amorphous SiO2 surface carrying 4.1 × 10¹⁴ OH/cm², band of the bend of OH bonded to Si (mixed with the Si-O stretch of OH bonded to Si; umbrella of SiH3 bonded to O; the 2nd highest in wavenumber of 3 such; one mode per cell) at the reacting site after the step O-H* + SiH3(NiPr2) → O-SiH3* + HNiPr2, computational cell 1.5 nm² in area / DFT (PBEsol) (remark: not checked against measurements; one small patch, and a learned potential made the glass; the product may have lower forms; rough, from few k-points) / infrared band strength per cell, summed over the two in-plane axes 29 km/mol